First-principles data

r2SCAN gives Gd on B's site in BN (space group F-43m) a closest gadolinium–nitrogen distance, charge state +1 of 1.97 Å and an off-centre displacement of the Gd atom at charge +1 of 0.13 Å.
r2SCAN predicts that an O atom (of a hydroxyl; neighbours Ga at 1.94 Å (which has 5 O), In at 2.26 Å (4 O), In at 2.50 Å (6 O); H at 0.983 Å; 0.98 Å from the defect) at interstitial H (charge -1; as a hydroxyl; nearest metals Ga at 2.5 Å, In at 2.7 Å, In at 2.8 Å, In at 3.0 Å and In at 3.1 Å) in amorphous InGaO_x (In/Ga = 2/1) (remark: not checked against measurements; a learned potential made the glass; it may ionize in a larger cell; metals trap two of the electrons, and in HSE06 such forms are almost never as stable as charge +1; includes a lasting rearrangement of the glass; without the cell's charged background, about 0.2 eV higher per unit of positive charge; with the core hole its sign may differ) has an initial-state oxygen 1s core-electron binding energy minus its mean value in the film without defects of 0.27 eV and an initial-state ΔBE(O 1s) vs. the same atom without the defect of -0.01 eV.
r2SCAN predicts that interstitial P in TiSi2 (space group Cmcm) (most stable site, P takes a site of Si and pushes that atom out, P next to 2 Si and 6 Ti, host Si displaced off the lattice sites) (remark: rough, from a coarse k-mesh) has a V_rel of 18.0 Å³.
r2SCAN gives an extra Sn atom in amorphous In2O3 (charge +4, mean over cells' lowest sites) (remark: this method missed its lab check; a learned potential made the glass) a NN distance around Sn of 2.01 Å.